the tetragonal BaYAs (100) surface in I4/mmm (film thickness 6.7 Å) was studied in PET-OMat-S (machine-learned potential), where its specific surface energy equals 0.12 J/m^2.
Within r²SCAN, the pyrite palladium diselenide (100) surface (film thickness 9.5 Å) is found to have a specific surface energy of 0.26 J/m^2.
Within LDA, the rhombohedral InAl4Sb5 (11-20) surface in R3m (film thickness 6.6 Å) (remark: doubtful: it includes the strain energy of another functional's geometry) is found to have a specific surface energy of 0.69 J/m^2.
The (001) surface of CdO in Fm-3m (11.8 Å film) was studied in PBE+D3(BJ) (remark: doubtful: it includes the strain energy of another functional's geometry), where its specific surface energy equals 0.82 J/m^2. In experiments on CdO (Fm-3m), the mean surface energy is 0.5 J/m² (rough surface enthalpy from heat of dissolution of powder, heat of solution calorimetry).